First-principles data

## Li4SnOsO6 in C2
r2SCAN results
conduction-band density-of-states effective mass: 4.8 mₑ
conduction-band effective DOS at room temperature: 2.7e+20 cm⁻³
E(next same-spin CB) − E(lowest CB): 0.00 eV
E_CBM(opposite spin) − E_CBM: 1.65 eV
hole mass: 9.7 mₑ
valence-band density-of-states effective mass: 10 mₑ

## LaPtCuSi2 in I-4m2
r2SCAN results
V_zz(La): -0.74 ×10²¹ V/m²
magnitude of e²qQ/h at the La site: 3.69 MHz
highest nuclear quadrupole resonance frequency of lanthanum: 0.790 MHz
V_zz(Pt): -5.74 ×10²¹ V/m²
EFG asymmetry parameter η at the Pt site: 0.00

## hexagonal BN (0001) on cubic SiC2N4 (111)
r2SCAN+rVV10 results
work of separation: 0.24 J/m2

## PbTiO3 in C2/c, Bi on Pb's site, in the growth that favours it most
r2SCAN with HSE06 band edges results
remark: further charges may be stable
formation energy with the Fermi level at midgap: -0.16 eV

## K2OsO2(OH)4 in I4/mmm, 189Os nuclear gamma resonance (NGR) spectrum
r2SCAN results
Os isomer shift relative to a ¹⁸⁹Ir source: -0.01 mm/s
nuclear quadrupole coupling constant of osmium: -18.06 mm/s
V_zz(Os): -25.4 ×10²¹ V/m²
EFG asymmetry parameter η at the Os site: 0.00

## Ta4Nb3 in R-3m
r2SCAN results
lowest plasmon excitation energy: 13.75 eV
width of the photon-energy range with hyperbolic dispersion: 0.00 eV

## zircon-type scandium orthovanadate, vanadium-site Mo (Mo_{V}), in the growth regime where the defect forms most readily
r2SCAN with HSE06 band edges results
remark: further charges may be stable
formation energy in the +1 charge state with the Fermi level at the valence band maximum: -2.61 eV
formation energy in the 0 charge state with the Fermi level at the valence band maximum: 1.00 eV

## Ti4InN in Cmcm, neutral vacancy on the In sublattice (V_{In}), In-rich regime
r2SCAN results
remark: ends as Ti on In's site beside a vacancy of Ti
energy of formation: 2.25 eV

## RbNaPdAs in P2_1/m
r2SCAN+rVV10 results
first-neighbor distance r(Pd–As): 2.43 Å
first-neighbor distance r(Na–As): 3.00 Å
first-neighbor distance r(Rb–Pd): 3.35 Å

## MgMnP4O12 in C2/c, temp. 300 K
r2SCAN+U results
percent 4-phonon contribution to τ⁻¹ of heat-carrying phonons: 30
coherence contribution to lattice thermal conductivity in percent: 25

## Ti2FeNiRh2Al2 in P-4m2
r2SCAN with spin–orbit coupling results
orbital moment per Fe atom (M ∥ c): 0.015 μ_B
Fe orbital moment for magnetization along the a axis: 0.018 μ_B

## Fe4Co in R-3m
r2SCAN with spin–orbit coupling results
anisotropy constant K: 0.029 MJ/m³
MCA energy: 0.0021 meV per magnetic atom